Pb2HfTiO6 (P4mm), +1% uniaxial strain along [001] by PBEsol -> volume 13.3 Å³ per atom
ordered W$_{0.5}$Mo$_{0.5}$N (Pmc2$_1$, orthorhombic), biaxially strained by -1.6% in the (010) plane by PET-MAD-S 1.6 (machine-learned potential) -> volume 9.9 Å³ per atom
RuCoNiSi$_6$ (P3m1, trigonal), at 1.5 gigapascals by PBEsol -> change in volume -0.842 %
ordered Na$_{0.5}$Li$_{0.5}$BO$_2$ (I-4, tetragonal), at 6 gigapascals by PBE -> mean electron effective mass 0.66 electron masses
PbCd3S4 (R3m) by r²SCAN -> mean electron effective mass 0.29 electron masses
Ga4Al2SbAs5 (P3m1) by GFN1-xTB (tight binding) -> volume 24.1 Å³ per atom
Ge2HfSnO6 (P4/mmm) by MACE-MPA-0 (machine-learned potential) -> formation energy -1.73 eV per atom
Fe6CoPd (Amm2) by SCAN -> net magnetic moment 2.37 μB per atom
Zr$_3$Ge$_3$N$_8$ (R3, rhombohedral), biaxially strained by +2% in the (0001) plane by r²SCAN (remark: doubtful) -> mean electron effective mass 1.22 electron masses
Y$_2$ScAlO$_6$ (P4/mmm, tetragonal) by LAK -> theoretical smallest direct gap 2.962 eV
PdPtSbBi (P3m1, trigonal) by MACE-MPA-0 (machine-learned potential) (remark: without LO-TO splitting) -> highest zone-center phonon frequency 164 cm⁻¹
TiPt$_3$Se$_8$ (C2/m, monoclinic), biaxially strained by -2.4% in the (100) plane by r2SCAN+D3(BJ) -> volume 21.6 Å³ per atom